Task: estimate the r2SCAN result for AuAl2 (purple plague) (No. 225) (C1 (fluorite) crystal structure).
Answer: Bader charge of Al (on the site beside 4 Au and 6 Al) 1.83 e and Bader charge of Au (on the site beside 8 Al) -3.66 e

Task: estimate the rev-vdW-DF2 result for the reaction Hf(N(CH3)2)N* → HfN* + N(CH3)2* on Hf/N-terminated HfN(100) (remark: the program warned about an electronic state).
Answer: Hf–N distance in the transition state, breaking bond 3.29 Å, imaginary frequency of the transition state (magnitude, rigid slab) 71 cm⁻¹, q_ads(TS), net Bader charge -1.04 e and ZPE correction to Ea,fwd -0.04 eV

Task: estimate the r2SCAN-D4//PBE0-D3(BJ) result for the gas-phase reaction Al(CH3CH(CH2)CH3)2(hfac) → Al(CH3CH(CH2)CH3)2 + hfac (hfac: hexafluoroacetylacetonate) (remark: not checked against measurements).
Answer: reaction enthalpy ΔrH at T = 298 K 571.5 kJ/mol

Q: What does r2SCAN-D4//ωB97X-D3(BJ) give for the gas-phase dissociative ionization e⁻ + MoO2Cl2(NHMe2) → MoO2Cl(NHMe2)⁺ + Cl + 2 e⁻ (remark: not checked against measurements)?
A: The Eth (thermochemical, 0 K) is 10.57 eV.

Q: What does r2SCAN+rVV10 give for tetrakis(dimethylamido)hafnium adsorbed on a full inhibitor layer of (dimethylamino)trimethylsilane (bound by SiMe3(NMe2) + H* → SiC3H9* + C2H7N; 2.7 per nm²) on amorphous Al2O3 with 7.2×10¹⁴ OH/cm² (surface cell area 1.11 nm²) (remark: one patch of a glass that a learned potential made; the slab has a lower form)?
A: The smallest separation between an N atom of the molecule and an H atom of an inhibitor is 2.56 Å, the precursor Hf height above the top non-hydrogen atom of the undisturbed layer is 2.2 Å and the net Bader charge on the adsorbed molecule is 0.01 e.

Task: estimate the HSE06+D3(BJ) result for a regular Hf-O bond near the interface of amorphous HfO2 on monolayer WSe2 (2.4 Å into the amorphous HfO2 from interface 1, total charge 0, reaction: Hf-O + H2O → Hf-OH + H-O) (remark: one path at one site in one model; the end is hardly a minimum; the products have a lower arrangement; not checked against measurements).
Answer: final-state energy on the reaction path, measured from the unreacted neutral site and isolated H2O 0.20 eV

Q: What does CCSD(T)//ωB97X-D3(BJ) give for gaseous SiHBr3 (name: tribromosilane) (remark: not checked against measurements)?
A: The electron affinity (adiabatic) is 0.88 eV and the vertical electron detachment energy of the anion is 2.67 eV.

Task: estimate the rev-vdW-DF2//r2SCAN+rVV10 result for the reaction [C4H9O3P]H* + MoOCl4 → [C4H9O3P]MoOCl3* + HCl at a full inhibitor layer of butylphosphonic acid (bound by BuPO3H2 → PC4H10O3* + ½ H2; 5.9 per nm²), less one molecule per cell, on bare Mo(110) (1.54 nm² cell) (remark: not checked against measurements; from a constrained structure, not a true saddle; its electronic state is in doubt; the reference layer relaxed to a lower form).
Answer: apparent barrier (transition state vs. separated reactants) 1.28 eV

Q: What does optB88-vdW//rev-vdW-DF2 give for the loss of one H atom from adsorbed CH3C(C)CH2 to the Al/Ni-terminated NiAl(110) surface, leaving CH3C(C)CH* and H* (remark: the same calculation in rev-vdW-DF2 missed its lab check)?
A: The activation barrier relative to the adsorbed reactant is 1.07 eV.

Task: estimate the r2SCAN-D4//PBE0-D3(BJ) result for the gas-phase reaction PMe2(NH2) → PMe2 + NH2 (remark: not checked against measurements).
Answer: bond dissociation enthalpy, ΔH_298 314.4 kJ/mol

Q: What does r2SCAN give for a defect pair of a native O interstitial and the H interstitial in β-gallium(III) oxide (charge +1, at a 3-fold site of O, C1 symmetry, atom: the defect's O, with 1 O, 1 H and 1 Ga as neighbours)?
A: The highest single-atom vibrational wavenumber with all other atoms frozen is 804 cm⁻¹, the ν̃_E (intermediate-stiffness axis, all other atoms fixed) is 526 cm⁻¹ and the single-atom vibrational frequency in the softest direction with all other atoms frozen is 215 cm⁻¹.

Q: What does CCSD(T)//ωB97X-D3(BJ) give for the gas-phase dissociative ionization e⁻ + SiH3(OtBu) → SiH3 + OtBu⁺ (rearranged) + 2 e⁻ (remark: not checked against measurements)?
A: The Eth (thermochemical, 0 K) is 10.72 eV.

Task: estimate the HISS result for substitutional hydrogen on an oxygen site, H_O, in amorphous indium gallium zinc oxide (In:Ga:Zn = 1:1:2) (n = 24 electron-trap sites, EF = E_CBM) (remark: a learned potential made the glass; not checked against measurements).
Answer: proportion of sites with a stable charge of +1 79 % and proportion of sites with a stable charge of -1 21 %

Task: estimate the r2SCAN + a Boltzmann size-effect model result for rock salt titanium nitride (No. 225) (monocrystalline with (111) top facet, current flow in the plane of that facet and normal to [10-1], zero surface specularity) (remark: not checked against measurements; its bulk resistivity comes from a calculation that missed its lab check).
Answer: electrical resistivity at T = 295 K for a square cross-section interconnect line with 5 nm width 28.7 uOhm cm, electrical resistivity at T = 295 K for a square cross-section interconnect line with 10 nm width 22.1 uOhm cm and electrical resistivity at T = 295 K for a square cross-section interconnect line with 20 nm width 19.1 uOhm cm

Q: What does LAK on r2SCAN geometries give for a Ga atom (neighbours O at 1.77, 1.79 and 1.88 Å; nearest metal Zn at 2.94 Å; 1.78 Å from the defect) at an O vacancy (charge +1; the missing O was bonded to 2 Ga and 1 Zn; nearest metals Ga at 1.8 Å, Ga at 1.8 Å, Zn at 2.4 Å, Ga at 3.9 Å and In at 3.9 Å) in a-InGaZnO4 (remark: not checked against measurements; a learned potential made the glass; the isotropic part lacks core polarization; this form is never the stable one in HSE06)?
A: The ⁶⁹Ga isotropic HFC constant is 562 MHz, the ⁶⁹Ga hyperfine tensor eigenvalue closest to zero is 509 MHz, the ⁶⁹Ga HFC tensor principal value of intermediate magnitude is 513 MHz and the largest-magnitude principal value of the ⁶⁹Ga hyperfine tensor is 665 MHz.

Task: estimate the r2SCAN+rVV10 result for rutile-structured TiO2 with 1 zinc substituted for titanium and 1 missing oxygen atom per 12 formula units (lowest-energy configuration found, zero stress, space group Pm, axes of the ideal rutile cell with a ≤ b) (remark: this method missed its lab check; the cell is polar, so this may be a frozen ferroelectric's response; undoped rutile TiO2 comes out much too soft).
Answer: soft-mode frequency along the a axis 78 cm⁻¹, frequency of the soft mode polarized along b 78 cm⁻¹, soft-mode frequency along the c axis 40 cm⁻¹, soft-mode dielectric strength normalised to the sum over all polar phonons (E ∥ a) 0.15, b-axis soft-mode contribution normalized to the b-axis ionic dielectric constant 0.15 and soft-mode fraction of the ionic dielectric constant along c 0.29

Q: What does PBE0-D3(BJ) give for gaseous Ir(acnac)3 (acnac: 4-methylamino-3-penten-2-onato)?
A: The permanent dipole moment is 2.65 D, the HOMO energy, E_HOMO is -4.93 eV, the calculated HOMO/LUMO gap, ΔEH-L is 4.29 eV, the ZPVE is 1222.8 kJ/mol, the standard absolute molar entropy, 298 K is 759 J/(mol K) and the calculated harmonic wavenumber of the strongest IR absorption band is 1577 cm⁻¹.

Task: estimate the r2SCAN-D4//ωB97X-D3(BJ) result for the dipolar dissociation (DD) channel e + AsH2(CF3) → H⁻ + [AsH(CF3)]⁺ + e (gas phase, rearranged cation) (remark: not checked against measurements).
Answer: Eth (thermochemical, 0 K) 11.21 eV

Q: What does optB88-vdW//rev-vdW-DF2 give for amidinate-to-amidine conversion on Cu(111) (iPr-amd* + NH3* → HiPr-amd* + NH2*) (HiPr-amd: N,N'-diisopropylacetamidine, iPr-amd: N,N'-diisopropylacetamidinate) (remark: the same calculation in rev-vdW-DF2 missed its lab check)?
A: The activation energy relative to the separately adsorbed reactants is 0.79 eV.

Q: What does r2SCAN+rVV10 give for a free-standing (001) film of 6 cation layers cut from polar orthorhombic (Pca21) ZrO2 (polar axis c, at +3% biaxial strain, with 1 × (OH⁻ added on the positive face and H⁺ added on the negative face) per 28 Å² cell) (remark: not checked against measurements)?
A: The avg. O bond length (O CN = 2, negative polar face) is 2.02 Å, the mean Bader charge qB of oxygen with 2 cation neighbours at the negatively polarised face is -1.23 e, the avg. O bond length (O CN = 3, negative polar face) is 2.21 Å, the mean Bader charge qB of oxygen with 3 cation neighbours at the negatively polarised face is -1.35 e, the avg. O bond length (O CN = 4, negative polar face) is 2.21 Å and the mean Bader charge qB of oxygen with 4 cation neighbours at the negatively polarised face is -1.34 e.

Task: estimate the PBE0-D3(BJ)//ωB97X-D3(BJ) result for the removal of one hydrogen atom from an isolated RuH2(CO)4 molecule to leave RuH(CO)4 (remark: not checked against measurements).
Answer: bond dissociation energy D_0 2.93 eV

Task: estimate the r2SCAN result for one N atom replacing one O atom in amorphous In-Ga oxide (In:Ga atomic ratio 2:1) (O site with original O–In bond lengths of 2.08, 2.14, 2.15 and 2.40 Å, EF at the CBM, referenced to ½N2 and ½O2) (remark: a learned potential made the glass; not checked against measurements, and a related check on crystals missed; a single hole may be bound too weakly; one site in one model).
Answer: defect formation energy, q = 0 4.78 eV

Q: What does r2SCAN-D4//PBE0-D3(BJ) give for the gas-phase reaction [NbH5]2 → 2 NbH5 (remark: not checked against measurements)?
A: The dissociation enthalpy (T = 298 K) is 291.7 kJ/mol.

Q: What does r2SCAN give for a Zn atom (neighbours O at 1.92, 1.94 and 2.09 Å; H at 1.76 Å; nearest metal Zn at 2.95 Å; 1.76 Å from the defect) at an O vacancy holding two H (charge +2; as one H on metal and a hydroxyl; the missing O was bonded to 3 In and 1 Zn; nearest metals Zn at 2.1 Å, In at 2.1 Å, In at 2.2 Å, In at 2.7 Å and Zn at 2.8 Å) in amorphous oxide of In and Zn in the atomic ratio 1:3 (remark: not checked against measurements; a learned potential made the glass; without the cell's charged background, about 0.2 eV higher per unit of positive charge; with the core hole its sign may differ)?
A: The initial-state Zn 1s core-level binding energy shift relative to the Zn average in the defect-free film is 0.55 eV and the Zn 1s binding energy shift without final-state effects, relative to the same atom in the absence of the defect is 0.39 eV.

Task: estimate the rev-vdW-DF2 result for the band of the Si-Cl stretch of Cl bonded to Si (mixed with the torsion of NH2 bonded to Si; skeletal bend at Si bonded to two C, Cl and N; one mode per cell) at the reacting site after the step N-H* + SiMe3Cl → N-SiMe2Cl* + CH4 on β-Si3N4(0001) with 6.0 NH2 and 6.0 NH per nm² (1.5 nm² cell) (remark: such values missed their lab check in r2SCAN+rVV10; the product may have lower forms; less sure, as it couples to atoms that were held).
Answer: harm. freq. 451 cm⁻¹

Q: What does r2SCAN ΔSCF give for a Ti atom (bonded to 5 N at 2.01 to 2.15 Å; 3.0 Å from the defect's centre; in the electrode's outer plane) at C on O's site (2.7 Å into the amorphous SiO2 from the electrode's outer plane) in a stack of amorphous SiO2 sandwiched between TiN(001) electrodes with 1.7 additional O atoms/nm² (remark: atoms' shifts narrowly missed their lab check; one small model of the interface; atoms move off their sites)?
A: The Ti 2p chemical shift relative to the same atom in the absence of the defect is 0.08 eV.

Task: estimate the r2SCAN + T-matrix and Boltzmann transport result for a Sc-on-Al substitution in w-aluminum nitride (electrically neutral, 1x10^20 defects/cc) (remark: this method missed its lab check).
Answer: mean phonon scattering rate at 2 THz due solely to defect-induced IFC changes 0.28 ns⁻¹, mean phonon scattering rate at 3 THz due solely to defect-induced IFC changes 1.6 ns⁻¹, mean phonon scattering rate at 4 THz due solely to defect-induced IFC changes 6.3 ns⁻¹, mean phonon scattering rate at 6 THz due solely to defect-induced IFC changes 77 ns⁻¹, mean phonon scattering rate at 8 THz due solely to defect-induced IFC changes 55 ns⁻¹ and mean phonon scattering rate at 12 THz due solely to defect-induced IFC changes 13 ns⁻¹

Task: estimate the RPBE//rev-vdW-DF2 result for the reaction cyclo[CH(SiH3)CHCHCHCH]* → (Cp)* + SiH3* on Co/Si-terminated CoSi2(110) (remark: it probably has a faster way to split).
Answer: activation barrier relative to the adsorbed reactant 2.33 eV and transition-state energy referenced to the vapor-phase reactant 2.16 eV

Q: What does r2SCAN+rVV10 give for a free-standing (111) film of 3 cation layers cut from polar orthorhombic (Pca21) HfO2 (polar axis c, with 4 × (O replaced by 2 F) on each face per 45 Å² cell, faces named by its polarization as cut) (remark: not checked against measurements; the film left that phase as it relaxed, and what it became depends on the search)?
A: The effective CN in cation plane 1, counted from the surface toward which the polarization points is 6.7, the effective CN in cation plane 2, counted from the surface toward which the polarization points is 6.5 and the effective CN in cation plane 3, counted from the surface toward which the polarization points is 6.3.

Task: estimate the LAK + defect scattering theory result for nitrogen displaced off-center from the osmium lattice site in Os2Al3 (No. 139) (remark: not checked against measurements; spin-orbit coupling would change it).
Answer: average residual resistivity per at.% over crystal directions, dilute limit 70.0 μΩ cm per at.%

Q: What does transition-state theory on rev-vdW-DF2//r2SCAN+rVV10 give for the reaction [O]* + MoCl5 → Cl* + [O]MoCl4* at a full inhibitor layer of CF3COOH (bound by CF3COOH → C2OF3* + O* + ½ H2; 3.4 per nm²) on W (110), bare (1.48 nm² periodic slab, gas held at 10 Pa) (remark: not checked against measurements; other bonds change too; the product can fall back, so it assumes a further step that takes 1 s; with estimated vibrations)?
A: The lg(r_net / s⁻¹) per site, competing pathways excluded, T = 250 °C is -0.1, the lg(r_net / s⁻¹) per site, competing pathways excluded, T = 400 °C is -3.2 and the lg(r_net / s⁻¹) per site, competing pathways excluded, T = 550 °C is -5.1.

Q: What does r2SCAN+rVV10 give for O2(ads) on clean Al(111) (coverage 0.91 per nm², reacted: split into 2 × O (on Al), 1 O-O bond opened) (remark: some Bader basins are ill defined)?
A: The q_Bader(adsorbate), summed over its original atoms is -3.64 e.